According to sX-LDA, RuAlCl6 (R-3m) (+2% uniaxial strain along [0001]) (remark: not the ground state) has a net magnetic moment of 0.00 μB per atom.
At the WC level, cubic Ti3CrN4 (Pm-3m, No. 221) shows a net magnetic moment of 0.29 μB per atom.
According to r²SCAN, cubic HfCo2In (Fm-3m, No. 225) has a net magnetic moment of 0.29 μB per atom.
At the rMS-RPBEl level, cubic Hf2MnRu (Fm-3m, No. 225) shows a net magnetic moment of 0.03 μB per atom.
At the v2-sregTM level, cubic Pb2FeWO6 (Fm-3m, No. 225) (on the lattice of Ba2FeWO6) shows a net magnetic moment of 0.40 μB per atom.
At the HSE level, Hf2FePd9 (P-3m1) (remark: not the ground state) shows a net magnetic moment of 0.38 μB per atom.
According to HSE12, monoclinic Sr2CrNbO6 (C2/m, No. 12) (remark: not the ground state) has a net magnetic moment of 0.30 μB per atom.
According to OFR2, tetragonal FeIr3 (P4/mmm, No. 123) has a net magnetic moment of 0.00 μB per atom.
According to MS0, WRe3S6Te2 (P3m1) has a net magnetic moment of 0.07 μB per atom.
According to GGA-PBEsol, tetragonal Mn2CoNi (I-4m2, No. 119) (remark: doubtful) has a net magnetic moment of 0.32 μB per atom.
At the BEEF-vdW level, orthorhombic Cs3RbNi2O4 (Amm2, No. 38) shows a net magnetic moment of 0.40 μB per atom.
At the PBEsol+SOC level, tetragonal CaCo2P2 (I4/mmm, No. 139) shows a net magnetic moment of 0.23 μB per atom.